Simulation summary

With Boltzmann equation in r²SCAN, we obtain for Ga6As (R-3m) (temperature: 300) (remark: without scattering by electrons; metallic, and in good metals electrons carry most of the heat; the lattice part leaves out scattering by electrons, so may be too high) an average lattice thermal conductivity at room temperature (r2SCAN) of 2.79 W/m·K, a smallest eigenvalue of the κ_L tensor at room temperature (r2SCAN-BTE) of 2.11 W/m·K and a κ_ph anisotropy ratio (max/min, 300 K, r2SCAN-BTE) of 1.49.
With DFT-r2SCAN, we obtain for AuPt2Ir (P4/mmm) a root mean square Fermi velocity of 4.44 10⁵ m/s, a plasma frequency along the a axis of 6.11 eV, a plasma frequency along the b axis of 6.11 eV and a plasma frequency along the c axis of 4.45 eV.
With DFT-HSE06, we obtain for In2Ba4Te2Se5 (Imm2) a theoretical E_gap of 2.01 eV.
With DFT-r2SCAN, we obtain for MnZr2Se4 (C2/m) a phonon MFP at 50% of cumulative κ_L at room temperature from the Boltzmann transport equation with r2SCAN of 25.4 nm and a four-phonon contribution to the total scattering rate of heat-carrying phonons at room temperature (r2SCAN) of 6.17 %.